TiGe3O8 in No. 12 (using the TiSi3O8 cell parameters) was studied in PBE, where its frequency of the lowest Γ-point optical mode (negative values denote imaginary frequencies) equals 121.9 cm⁻¹, its average high-frequency dielectric constant equals 4.799 and its long-wavelength index of refraction (isotropic average) equals 2.191.